Calculated properties

- α-Al2O3 in R-3c, Hf on Al's site next to a vacancy of Al, charge +1, spin 3/2, about C1 symmetry, nucleus: O with 4 Al at 1.88 to 2.05 Å, 5.12 Å from the atom with the most spin: hybrid DFT (HSE06) (remark: the ground state is unsure) isotropic ¹⁷O hyperfine coupling a -10.7 MHz, axial ¹⁷O hyperfine coupling b (A∥ = a + 2b) -11.3 MHz, quadrupole coupling eQVzz/h of ¹⁷O -1.56 MHz, field-gradient asymmetry η 0.69, net spin on the atom (in its Voronoi cell) 0.196 electrons, net s spin on the atom (in its PAW sphere) 0.005 electrons
- monoclinic HfO2 in P21/c, vanadium (V, which isn't a vacancy) on Hf's site, charge -2, spin 3/2, about C1 symmetry, nucleus: O with 2 Hf at 1.98 to 2.06 Å and 1 V at 2.15 Å, 2.15 Å from the atom with the most spin: DD-PBE0 on HSE06 geometries isotropic ¹⁷O hyperfine coupling a 2.83 MHz, axial ¹⁷O hyperfine coupling b (A∥ = a + 2b) -0.24 MHz, quadrupole coupling eQVzz/h of ¹⁷O -0.80 MHz, net spin on the atom (in its Voronoi cell) 0.033 electrons